Relaxed structures from a DFT study of Ca on Ga's site next to Fe on Ga's site in Ga2O3 (C2/m)

They can include metastable forms and reference structures, such as a clean host or a free molecule. Learned potentials proposed many of the starting structures, and made any amorphous part.

A periodic cell (CaFeGa66O102, charge -1, net moment 5 μB), relaxed in DD-r2SCAN (26.5% exact exchange):
170
Lattice="-3.3153 -4.5262 -11.2031 -1.3831 -12.0698 5.6015 -10.7797 6.0349 -5.6015" pbc="T T T"
Ga -13.37 1.504 -15.146
O -12.953 -4.527 -13.398
O -12.936 -1.502 -13.391
O -12.925 1.511 -13.379
Ga -10.096 -3.03 -12.855
Ga -10.194 -0.036 -12.887
O -9.117 -4.541 -12.565
O -9.135 -1.508 -12.585
Ga -13.296 -6.04 -12.254
Ga -13.29 -3.014 -12.243
Ga -13.307 0.001 -12.227
O -11.433 -6.031 -11.578
O -5.325 -4.544 -11.555
O -11.429 -3.024 -11.565
O -11.459 -0.028 -11.536
O -13.466 -7.54 -10.867
O -13.473 -4.524 -10.855
O -7.376 -6.045 -10.841
O -7.379 -3.06 -10.84
O -13.473 -1.511 -10.843
Ga -11.58 -10.566 -10.164
Ga -11.603 -7.526 -10.192
Ga -5.481 -6.027 -10.171
Ga -11.602 -4.515 -10.174
Ga -5.483 -3.017 -10.163
Ga -11.602 -1.504 -10.16
Ga -11.57 1.511 -10.167
O -9.72 -7.511 -9.897
O -9.71 -4.515 -9.852
O -9.663 1.508 -9.856
O -9.676 -10.566 -9.776
O -3.582 -6.03 -9.84
O -9.716 -1.517 -9.832
Ga -8.714 -9.01 -9.615
Ga -8.717 -6.02 -9.562
Ga -8.711 -3.015 -9.56
Ga -8.699 -0.022 -9.557
O -11.981 -12.1 -9.06
O -11.987 -9.028 -9.071
O -5.789 -7.524 -9.026
O -11.955 -6.019 -9.029
O -5.826 -4.524 -9.016
O -11.953 -3.012 -9.017
O -5.8 -1.529 -8.993
O -11.93 0.012 -9.007
O -11.922 3.014 -9.007
O -8.118 -12.339 -7.914
O -8.119 -8.799 -7.942
O -8.254 -5.946 -7.812
O -8.26 -2.993 -7.796
O -8.266 0.001 -7.788
Ga -11.6 -9.022 -7.294
Ga -5.392 -7.535 -7.253
Ga -11.499 -6.019 -7.265
Ga -5.395 -4.519 -7.253
Ga -11.487 -3.008 -7.259
Ga -5.357 -10.56 -7.223
Ga -5.382 -1.505 -7.236
Ga -11.48 0.005 -7.246
Ga -11.469 3.02 -7.248
O -4.394 -12.09 -6.983
O -10.744 -10.557 -7.039
O -4.388 -9.034 -6.981
O -10.55 -7.547 -7.004
O -4.402 -6.022 -6.97
O -10.505 -4.515 -6.977
O -10.499 -1.505 -6.967
O -10.491 1.508 -6.968
O -10.485 4.527 -6.969
O -4.403 -3.018 -6.948
Ca -8.619 -10.567 -6.73
Fe -8.599 -7.507 -6.663
Ga -8.593 -13.624 -6.636
Ga -8.604 -4.491 -6.633
Ga -2.527 -3.015 -6.618
Ga -8.6 -1.498 -6.641
Ga -8.599 1.51 -6.65
O -12.812 -6.02 -5.957
O -6.713 -4.497 -5.962
O -6.719 -1.504 -5.958
O -6.731 1.5 -5.965
O -6.689 -13.631 -5.941
O -12.846 -9.021 -5.929
O -6.668 -7.498 -5.934
O -6.55 -10.563 -5.841
O -8.768 3.004 -5.257
O -8.731 -12.25 -5.171
O -8.728 -8.896 -5.159
O -8.754 -5.962 -5.237
O -2.68 -4.52 -5.237
O -8.766 -3 -5.248
O -2.694 -1.489 -5.23
O -8.764 -0.004 -5.247
Ga -6.876 -12.076 -4.553
Ga -12.978 -7.539 -4.554
Ga -6.877 -6.029 -4.569
Ga -6.884 -3.015 -4.57
Ga -6.894 -0.005 -4.565
Ga -6.904 2.997 -4.581
Ga -6.878 -9.05 -4.55
O -11.071 -4.528 -4.25
O -4.963 -15.102 -4.226
O -4.973 -12.089 -4.198
O -4.98 -9.04 -4.195
O -11.087 -7.531 -4.236
O -4.98 -6.015 -4.227
O -4.99 -3.008 -4.232
O -11.072 -1.505 -4.245
O -5.005 0.001 -4.232
O -11.064 1.509 -4.243
Ga -4.015 -10.562 -3.952
Ga -10.082 -9.032 -3.951
Ga -10.083 -6.032 -3.963
Ga -10.096 -3.018 -3.958
Ga -10.087 -0.001 -3.956
Ga -3.987 -13.59 -3.942
Ga -4.01 -7.531 -3.945
Ga -3.999 -4.512 -3.948
Ga -4.014 -1.498 -3.941
Ga -10.08 3.016 -3.949
O -7.248 -10.565 -3.389
O -7.188 -7.517 -3.395
O -7.217 -4.518 -3.417
O -7.236 -1.514 -3.415
O -7.251 1.494 -3.413
O -3.539 -13.583 -2.174
O -3.55 -10.561 -2.186
O -9.644 -9.047 -2.184
O -3.538 -7.532 -2.189
O -9.631 -6.037 -2.201
O -3.535 -4.524 -2.193
O -9.623 -3.024 -2.203
O -3.549 -1.52 -2.185
O -3.568 1.445 -2.181
Ga -6.771 -4.527 -1.66
Ga -6.782 -1.52 -1.654
Ga -6.774 -10.555 -1.641
Ga -6.759 -7.535 -1.641
O -5.782 -9.049 -1.361
O -11.865 -4.531 -1.373
O -5.783 -3.02 -1.377
O -5.788 -12.063 -1.344
O -5.78 -6.024 -1.333
Ga -3.899 -12.063 -1.031
Ga -3.887 -9.048 -1.043
Ga -9.972 -7.539 -1.042
Ga -3.88 -6.031 -1.039
Ga -9.974 -4.531 -1.049
Ga -3.883 -3.023 -1.04
Ga -3.901 -0.026 -1.02
O -2.025 -9.048 -0.364
O -8.096 -7.537 -0.365
O -8.097 -4.535 -0.374
O -2.012 -3.014 -0.359
O -2.016 -6.029 -0.344
O -4.055 -7.54 0.34
O -10.138 -6.04 0.341
O -4.049 -4.52 0.332
O -4.066 -10.552 0.369
Ga -2.186 -10.564 1.032
Ga -2.193 -7.541 1.053
Ga -2.185 -4.522 1.055
O -6.406 -9.083 1.316
Ga -5.391 -7.595 1.618
Ga -5.395 -10.563 1.662
O -2.536 -12.068 2.194
O -2.482 -9.066 2.175
O -2.52 -6.031 2.211
Ga -2.089 -9.06 3.948
Ga -2.074 -12.07 3.954

A periodic cell (CaFeGa66O102, charge +1, net moment 3 μB), relaxed in r2SCAN:
170
Lattice="-3.3555 -4.5596 -11.2827 -1.3864 -12.1589 5.6413 -10.8701 6.0794 -5.6413" pbc="T T T"
Ga -13.503 1.521 -15.261
O -13.043 -4.563 -13.484
O -13.065 -1.515 -13.483
O -13.038 1.532 -13.486
Ga -10.183 -0.009 -12.951
Ga -10.196 -3.05 -12.943
O -9.198 -4.572 -12.661
O -9.206 -1.537 -12.638
Ga -13.417 -6.081 -12.328
Ga -13.416 -3.039 -12.332
Ga -13.391 0.011 -12.327
O -11.512 -6.088 -11.636
O -5.387 -4.563 -11.648
O -11.531 -3.036 -11.635
O -11.515 -0.011 -11.634
O -13.569 -7.594 -10.931
O -7.441 -6.072 -10.939
O -13.594 -4.556 -10.929
O -7.451 -3.06 -10.92
O -13.582 -1.521 -10.924
Ga -11.695 -10.656 -10.255
Ga -11.728 -4.537 -10.262
Ga -5.538 -3.037 -10.259
Ga -11.679 -7.6 -10.23
Ga -5.541 -6.081 -10.24
Ga -11.695 -1.509 -10.235
Ga -11.685 1.525 -10.228
O -3.64 -6.072 -9.899
O -9.816 -4.524 -9.935
O -9.775 -1.52 -9.864
O -9.785 1.514 -9.896
O -9.736 -7.594 -9.777
Ga -8.769 -9.187 -9.654
Ga -8.813 -6.021 -9.725
Ga -8.793 -3.037 -9.65
Ga -8.775 0.009 -9.625
O -12.06 -12.166 -9.079
O -12.071 -9.138 -9.124
O -12.056 -6.039 -9.107
O -5.912 -4.55 -9.102
O -12.033 -3.036 -9.064
O -5.937 -1.541 -9.072
O -12.048 0.003 -9.077
O -12.023 3.053 -9.068
O -5.941 -7.573 -9.042
O -8.165 -9.389 -7.973
O -8.292 -5.67 -7.917
O -8.327 -12.226 -7.849
O -8.397 -3.071 -7.795
O -8.311 0.007 -7.844
Ga -5.417 -4.544 -7.353
Ga -5.444 -13.677 -7.302
Ga -5.459 -10.645 -7.309
Ga -11.66 -9.152 -7.336
Ga -5.387 -7.592 -7.276
Ga -11.67 -6.062 -7.327
Ga -11.575 -3.009 -7.299
Ga -5.447 -1.512 -7.308
Ga -11.58 0.017 -7.308
Ga -11.565 3.048 -7.294
O -10.801 -7.595 -7.071
O -4.445 -12.162 -7.028
O -10.597 -10.635 -7.039
O -4.441 -9.136 -7.027
O -4.432 -6.043 -7.018
O -10.516 -4.552 -7.006
O -4.452 -3.029 -7.007
O -10.572 -1.504 -7.02
O -10.577 1.524 -7.01
O -10.569 4.566 -7.02
Ca -8.674 -7.62 -6.809
Ga -8.676 -13.704 -6.687
Ga -8.664 -10.691 -6.696
Fe -8.673 -4.499 -6.67
Ga -2.541 -3.035 -6.675
Ga -8.689 -1.446 -6.652
Ga -8.67 1.543 -6.69
O -6.839 -4.489 -6.088
O -6.775 -13.705 -5.994
O -6.753 -10.685 -5.981
O -12.932 -9.136 -5.973
O -12.932 -6.028 -5.98
O -6.801 -1.535 -6.008
O -6.786 1.511 -5.992
O -6.622 -7.555 -5.897
O -8.835 -12.201 -5.286
O -8.819 -5.816 -5.3
O -2.701 -4.558 -5.283
O -8.854 -3.079 -5.333
O -2.698 -1.509 -5.279
O -8.844 -0.002 -5.271
O -8.836 3.037 -5.285
O -8.803 -9.271 -5.23
Ga -6.941 -12.168 -4.59
Ga -6.947 -9.14 -4.59
Ga -13.05 -7.6 -4.595
Ga -6.902 -6.105 -4.571
Ga -6.915 -3.017 -4.593
Ga -6.951 0.016 -4.587
Ga -6.958 3.04 -4.591
O -5.022 -15.202 -4.256
O -5.031 -12.182 -4.252
O -11.109 -7.588 -4.302
O -5.014 -6.057 -4.251
O -11.185 -4.544 -4.291
O -5.023 -3.037 -4.28
O -11.144 -1.522 -4.294
O -5.049 -0.009 -4.258
O -11.168 1.535 -4.261
O -5.04 -9.127 -4.235
Ga -4.023 -13.686 -3.97
Ga -4.057 -10.65 -3.971
Ga -10.149 -9.138 -3.984
Ga -4.048 -7.603 -3.983
Ga -10.182 -6.041 -3.982
Ga -4.016 -4.55 -3.973
Ga -10.192 -3.044 -3.969
Ga -4.03 -1.514 -3.983
Ga -10.189 0.011 -3.962
Ga -10.161 3.046 -3.976
O -7.249 -4.546 -3.469
O -7.319 -1.528 -3.45
O -7.274 -10.665 -3.417
O -7.359 -7.59 -3.435
O -7.314 1.517 -3.429
O -3.554 -13.674 -2.193
O -3.578 -10.643 -2.198
O -9.705 -9.115 -2.205
O -3.568 -7.602 -2.211
O -9.687 -6.06 -2.223
O -3.551 -4.553 -2.208
O -9.683 -3.038 -2.217
O -3.57 -1.531 -2.21
O -3.579 1.501 -2.208
Ga -6.843 -7.594 -1.667
Ga -6.819 -4.557 -1.676
Ga -6.842 -1.526 -1.676
Ga -6.829 -10.637 -1.65
O -5.845 -12.163 -1.352
O -5.847 -9.109 -1.375
O -5.83 -6.08 -1.41
O -11.954 -4.554 -1.385
O -5.838 -3.034 -1.352
Ga -3.937 -9.114 -1.052
Ga -10.051 -7.591 -1.064
Ga -3.917 -6.084 -1.059
Ga -3.915 -3.05 -1.056
Ga -3.918 -0.01 -1.068
Ga -3.944 -12.154 -1.035
Ga -10.046 -4.551 -1.044
O -2.031 -9.123 -0.366
O -8.179 -7.602 -0.369
O -2.036 -6.082 -0.365
O -8.148 -4.541 -0.37
O -2.03 -3.029 -0.341
O -10.221 -6.079 0.335
O -4.083 -4.556 0.329
O -4.114 -10.624 0.366
O -4.092 -7.601 0.356
Ga -2.2 -7.598 1.037
Ga -2.236 -10.632 1.06
Ga -2.211 -4.551 1.065
O -6.442 -6.114 1.311
O -6.442 -9.125 1.374
Ga -5.451 -10.639 1.664
Ga -5.433 -7.613 1.663
O -2.539 -12.165 2.207
O -2.552 -9.112 2.204
O -2.497 -6.091 2.186
Ga -2.076 -12.154 3.98

A periodic cell (CaFeGa66O102, net moment 4 μB), relaxed in r2SCAN:
170
Lattice="-3.3555 -4.5596 -11.2827 -1.3864 -12.1589 5.6413 -10.8701 6.0794 -5.6413" pbc="T T T"
Ga -13.497 1.516 -15.252
O -13.05 -4.562 -13.492
O -13.032 -1.508 -13.487
O -13.031 1.529 -13.475
Ga -10.183 -3.049 -12.955
Ga -10.279 -0.028 -12.982
O -9.216 -1.514 -12.68
O -9.206 -4.577 -12.648
Ga -13.412 -6.083 -12.342
Ga -13.388 -3.035 -12.333
Ga -13.409 0.007 -12.316
O -11.533 -6.079 -11.651
O -5.388 -4.581 -11.632
O -11.516 -3.049 -11.641
O -11.549 -0.02 -11.614
O -13.596 -7.597 -10.944
O -7.452 -6.096 -10.912
O -13.584 -4.559 -10.936
O -7.45 -3.078 -10.925
O -13.574 -1.52 -10.926
Ga -11.73 -7.579 -10.264
Ga -11.684 -10.641 -10.238
Ga -5.537 -6.076 -10.239
Ga -11.702 -4.547 -10.244
Ga -5.548 -3.041 -10.233
Ga -11.692 -1.511 -10.23
Ga -11.666 1.526 -10.236
O -9.825 -7.559 -9.954
O -3.628 -6.077 -9.9
O -9.787 -4.553 -9.888
O -9.793 -1.524 -9.899
O -9.732 1.529 -9.936
O -9.747 -10.628 -9.789
Ga -8.817 -9.052 -9.694
Ga -8.803 -6.071 -9.641
Ga -8.785 -3.031 -9.631
Ga -8.769 -0.017 -9.627
O -12.083 -12.182 -9.127
O -12.097 -9.094 -9.136
O -5.878 -7.583 -9.075
O -12.072 -6.061 -9.092
O -5.921 -4.567 -9.073
O -12.058 -3.033 -9.081
O -5.879 -1.536 -9.063
O -12.032 0.015 -9.068
O -12.038 3.035 -9.067
O -8.176 -12.415 -7.967
O -8.278 -8.727 -7.925
O -8.321 -3.03 -7.852
O -8.37 -6.072 -7.825
O -8.323 0.001 -7.847
Ga -5.387 -10.636 -7.273
Ga -11.713 -9.091 -7.345
Ga -5.405 -7.587 -7.306
Ga -11.618 -6.059 -7.317
Ga -5.443 -4.552 -7.307
Ga -11.586 -3.03 -7.311
Ga -5.442 -1.513 -7.295
Ga -11.575 0.005 -7.294
Ga -11.567 3.042 -7.297
O -10.826 -10.624 -7.084
O -4.435 -12.18 -7.035
O -4.41 -9.101 -7.033
O -10.654 -7.598 -7.046
O -4.432 -6.056 -7.017
O -10.592 -4.555 -7.033
O -4.457 -3.037 -6.996
O -10.584 -1.518 -7.014
O -10.576 1.521 -7.019
O -10.574 4.561 -7.021
Ca -8.694 -10.639 -6.792
Ga -8.666 -13.721 -6.693
Fe -8.698 -7.528 -6.683
Ga -8.694 -4.504 -6.676
Ga -2.563 -3.035 -6.666
Ga -8.675 -1.504 -6.693
Ga -8.669 1.526 -6.707
O -6.752 -13.723 -5.983
O -12.959 -9.084 -5.966
O -6.7 -7.555 -5.977
O -12.928 -6.065 -5.993
O -6.793 -4.567 -6.011
O -6.786 -1.53 -5.998
O -6.792 1.515 -6.015
O -6.617 -10.611 -5.9
O -8.814 -8.884 -5.271
O -8.852 -6.111 -5.344
O -2.703 -4.551 -5.274
O -8.846 -3.048 -5.284
O -2.736 -1.5 -5.269
O -8.837 -0.008 -5.29
O -8.839 3.032 -5.306
O -8.805 -12.314 -5.226
Ga -6.94 -12.16 -4.593
Ga -6.895 -9.104 -4.603
Ga -13.104 -7.594 -4.581
Ga -6.887 -6.087 -4.61
Ga -6.947 -3.042 -4.598
Ga -6.957 -0.006 -4.598
Ga -6.959 3.022 -4.617
O -5.021 -15.216 -4.252
O -11.191 -7.59 -4.273
O -11.148 -4.568 -4.295
O -5.042 -3.046 -4.255
O -11.166 -1.509 -4.267
O -5.057 -0.003 -4.264
O -11.151 1.524 -4.263
O -5.028 -12.169 -4.233
O -5.002 -9.105 -4.225
O -5 -6.065 -4.244
Ga -4.042 -13.689 -3.969
Ga -4.038 -10.645 -3.978
Ga -10.167 -9.086 -3.99
Ga -4.013 -7.591 -3.966
Ga -10.185 -6.091 -3.986
Ga -4.018 -4.545 -3.964
Ga -10.188 -3.037 -3.975
Ga -4.065 -1.516 -3.967
Ga -10.162 0.003 -3.98
Ga -10.152 3.042 -3.976
O -7.308 -4.581 -3.462
O -7.34 -10.616 -3.443
O -7.258 -7.576 -3.438
O -7.309 -1.532 -3.441
O -7.318 1.507 -3.442
O -3.573 -13.681 -2.191
O -3.566 -10.642 -2.201
O -9.699 -9.107 -2.218
O -3.547 -7.589 -2.197
O -9.692 -6.083 -2.226
O -3.558 -4.56 -2.191
O -9.688 -3.049 -2.214
O -3.579 -1.535 -2.199
O -3.592 1.459 -2.203
Ga -6.842 -10.625 -1.677
Ga -6.815 -7.592 -1.666
Ga -6.839 -4.568 -1.687
Ga -6.84 -1.533 -1.669
O -5.849 -12.143 -1.372
O -5.829 -9.116 -1.389
O -11.96 -4.566 -1.389
O -5.84 -3.052 -1.389
O -5.832 -6.069 -1.338
Ga -3.919 -9.12 -1.053
Ga -10.05 -7.594 -1.053
Ga -10.058 -4.566 -1.057
Ga -3.944 -12.15 -1.04
Ga -3.915 -6.082 -1.043
Ga -3.921 -3.045 -1.047
Ga -3.934 -0.022 -1.037
O -2.038 -9.117 -0.362
O -8.153 -7.584 -0.368
O -8.16 -4.571 -0.372
O -2.031 -3.037 -0.351
O -2.032 -6.067 -0.334
O -4.086 -7.592 0.34
O -10.22 -6.083 0.337
O -4.103 -10.628 0.365
O -4.087 -4.545 0.361
Ga -2.205 -10.642 1.038
Ga -2.211 -7.591 1.066
Ga -2.19 -4.552 1.064
O -6.45 -9.146 1.322
Ga -5.422 -7.655 1.634
Ga -5.441 -10.645 1.669
O -2.561 -12.154 2.21
O -2.499 -9.132 2.188
O -2.575 -6.059 2.241
Ga -2.089 -12.161 3.982
Ga -2.101 -9.127 3.974

A periodic cell (CaFeGa66O102, charge -1, net moment 5 μB), relaxed in r2SCAN:
170
Lattice="-3.3555 -4.5596 -11.2827 -1.3864 -12.1589 5.6413 -10.8701 6.0794 -5.6413" pbc="T T T"
Ga -13.494 1.515 -15.251
O -13.061 -4.56 -13.492
O -13.044 -1.512 -13.485
O -13.034 1.523 -13.473
Ga -10.288 -0.033 -12.979
Ga -10.19 -3.05 -12.949
O -9.203 -4.573 -12.656
O -9.222 -1.517 -12.676
Ga -13.415 -6.085 -12.343
Ga -13.408 -3.036 -12.331
Ga -13.425 0.002 -12.314
O -11.535 -6.076 -11.658
O -5.381 -4.576 -11.635
O -11.531 -3.046 -11.645
O -11.561 -0.027 -11.615
O -13.585 -7.596 -10.946
O -7.447 -6.09 -10.92
O -13.591 -4.558 -10.934
O -7.45 -3.081 -10.919
O -13.592 -1.522 -10.922
Ga -11.707 -7.583 -10.264
Ga -11.682 -10.645 -10.237
Ga -5.536 -6.072 -10.241
Ga -11.704 -4.549 -10.245
Ga -5.539 -3.039 -10.234
Ga -11.704 -1.515 -10.23
Ga -11.672 1.523 -10.236
O -9.808 -7.566 -9.965
O -3.623 -6.074 -9.907
O -9.797 -4.549 -9.92
O -9.803 -1.528 -9.9
O -9.751 1.52 -9.923
O -9.764 -10.646 -9.84
Ga -8.797 -9.078 -9.69
Ga -8.796 -6.064 -9.628
Ga -8.791 -3.037 -9.624
Ga -8.778 -0.021 -9.624
O -12.093 -12.188 -9.124
O -12.099 -9.096 -9.136
O -5.855 -7.58 -9.088
O -12.066 -6.065 -9.093
O -5.892 -4.558 -9.08
O -12.065 -3.035 -9.081
O -5.867 -1.539 -9.058
O -12.043 0.011 -9.07
O -12.035 3.037 -9.071
O -8.183 -12.422 -7.967
O -8.19 -8.863 -8.003
O -8.321 -5.994 -7.866
O -8.325 -3.018 -7.85
O -8.331 0 -7.844
Ga -5.407 -10.638 -7.274
Ga -11.7 -9.092 -7.347
Ga -5.442 -7.59 -7.304
Ga -11.596 -6.066 -7.318
Ga -5.445 -4.552 -7.306
Ga -11.585 -3.032 -7.312
Ga -5.433 -1.516 -7.29
Ga -11.577 0.003 -7.299
Ga -11.566 3.041 -7.301
O -10.83 -10.634 -7.087
O -10.639 -7.606 -7.056
O -4.437 -12.179 -7.035
O -4.43 -9.101 -7.034
O -4.445 -6.066 -7.021
O -10.596 -4.551 -7.029
O -4.446 -3.039 -7
O -10.589 -1.518 -7.019
O -10.581 1.519 -7.019
O -10.575 4.56 -7.019
Ca -8.694 -10.641 -6.781
Ga -8.669 -13.722 -6.685
Fe -8.677 -7.572 -6.724
Ga -8.681 -4.528 -6.678
Ga -2.556 -3.037 -6.665
Ga -8.675 -1.51 -6.689
Ga -8.673 1.521 -6.698
O -6.75 -13.728 -5.982
O -12.952 -9.089 -5.968
O -6.726 -7.559 -5.973
O -12.918 -6.066 -5.997
O -6.772 -4.532 -6.003
O -6.778 -1.515 -5.998
O -6.789 1.511 -6.005
O -6.612 -10.64 -5.884
O -8.827 -6.003 -5.275
O -2.708 -4.554 -5.276
O -8.841 -3.022 -5.287
O -2.722 -1.5 -5.27
O -8.839 -0.004 -5.286
O -8.843 3.027 -5.296
O -8.807 -12.332 -5.213
O -8.803 -8.965 -5.199
Ga -6.936 -12.163 -4.586
Ga -6.938 -9.114 -4.584
Ga -13.083 -7.594 -4.584
Ga -6.94 -6.076 -4.603
Ga -6.943 -3.038 -4.601
Ga -6.953 -0.005 -4.597
Ga -6.963 3.019 -4.613
O -5.008 -15.213 -4.254
O -11.178 -7.586 -4.265
O -5.026 -6.061 -4.254
O -11.162 -4.562 -4.278
O -5.034 -3.031 -4.26
O -11.162 -1.516 -4.273
O -5.049 0 -4.26
O -11.154 1.521 -4.271
O -5.018 -12.178 -4.227
O -5.025 -9.108 -4.223
Ga -4.024 -13.69 -3.968
Ga -4.051 -10.64 -3.978
Ga -10.163 -9.098 -3.978
Ga -4.047 -7.587 -3.972
Ga -10.164 -6.077 -3.991
Ga -4.037 -4.547 -3.974
Ga -10.18 -3.041 -3.984
Ga -4.05 -1.51 -3.967
Ga -10.169 -0.001 -3.981
Ga -10.162 3.039 -3.974
O -7.317 -10.642 -3.415
O -7.258 -7.573 -3.419
O -7.285 -4.551 -3.442
O -7.305 -1.525 -3.44
O -7.32 1.505 -3.437
O -3.56 -13.683 -2.189
O -3.571 -10.639 -2.201
O -9.713 -9.115 -2.199
O -3.559 -7.588 -2.204
O -9.7 -6.082 -2.216
O -3.556 -4.558 -2.209
O -9.691 -3.047 -2.218
O -3.569 -1.53 -2.2
O -3.589 1.459 -2.196
Ga -6.829 -10.632 -1.657
Ga -6.813 -7.59 -1.655
Ga -6.825 -4.56 -1.675
Ga -6.836 -1.53 -1.669
O -5.835 -12.151 -1.356
O -5.828 -9.115 -1.372
O -11.959 -4.564 -1.384
O -5.829 -3.041 -1.388
O -5.827 -6.068 -1.341
Ga -3.919 -9.115 -1.051
Ga -10.051 -7.595 -1.052
Ga -10.053 -4.565 -1.059
Ga -3.93 -12.152 -1.039
Ga -3.911 -6.076 -1.049
Ga -3.914 -3.045 -1.05
Ga -3.933 -0.024 -1.029
O -2.04 -9.115 -0.364
O -8.158 -7.593 -0.365
O -8.158 -4.568 -0.374
O -2.027 -3.036 -0.358
O -2.031 -6.074 -0.344
O -4.086 -7.595 0.341
O -10.216 -6.084 0.341
O -4.079 -4.553 0.331
O -4.097 -10.63 0.37
Ga -2.201 -10.642 1.041
Ga -2.208 -7.596 1.062
Ga -2.198 -4.556 1.064
O -6.453 -9.151 1.329
Ga -5.428 -7.653 1.635
Ga -5.434 -10.642 1.676
O -2.562 -12.156 2.21
O -2.507 -9.133 2.19
O -2.546 -6.074 2.227
Ga -2.085 -12.159 3.98
Ga -2.1 -9.127 3.974
